Simulation summary

Within r²SCAN+rVV10, a free-standing (110) slab of tetragonal (P42/nmc) Hf₀.₅Zr₀.₅O₂ with 7 cation layers (hkl relative to a 3.6 Å × 3.6 Å × 5.2 Å cell, alternating Hf and Zr cation planes, unpassivated) (remark: not checked against measurements; the film left that phase as it relaxed, and what it became depends on the search) is found to have a slab energy in excess of the bulk crystal divided by the total area of both surfaces of 1.625 J m-2, a relative energy ΔE referenced to monoclinic P21/c bulk of 474.9 meV per cation and an absolute difference in E_vac between the top and bottom surfaces of 0.10 eV.
Within one-shot HSE06 on r²SCAN+rVV10 orbitals and geometries, a freestanding (011)-oriented ZrO₂ thin film 8 cation layers thick, cut from the ferroelectric orthorhombic Pca2_1 phase (polar axis ∥ c, 1 (3 O → 2 N)/38 Å² per face) (remark: not checked against measurements; includes the effect of the field from its faces' net charge; it may have no barrier to the lower form; only metastable) is found to have a slab excess energy over the bulk crystal and isolated NH₃ and H₂O at 0 K, divided by the combined area of both faces of 3.200 J m-2 and a relative energy (references: monoclinic P21/c bulk, free NH₃ and free H₂O, 0 K) of 1006.8 meV per cation.
Within r²SCAN on r²SCAN+rVV10 geometries, a freestanding (011)-oriented HfO₂ thin film 10 cation layers thick, cut from the ferroelectric orthorhombic Pca2_1 phase (bare slab, polar direction along c) (remark: not checked against measurements; includes the effect of the field from its faces' net charge; it may have no barrier to the lower form; only metastable) is found to have a slab energy in excess of the bulk crystal divided by the total area of both surfaces of 1.983 J m-2 and a relative energy ΔE referenced to monoclinic P21/c bulk of 521.4 meV per cation.
a freestanding (0001)-oriented film of wurtzite GaN (P63mc, 10 cation layers thick) (nothing adsorbed on either face) was studied in r²SCAN on r²SCAN+rVV10 geometries (remark: not checked against measurements; the relaxation didn't fully converge; unsure, as the film's gap is nearly or fully closed in r2SCAN+rVV10; includes the effect of the field from its faces' net charge), where its slab energy in excess of the bulk crystal divided by the total area of both surfaces equals 3.357 J m-2 and its total energy minus that of bulk wurtzite (B4, P63mc) equals 368.0 meV per cation.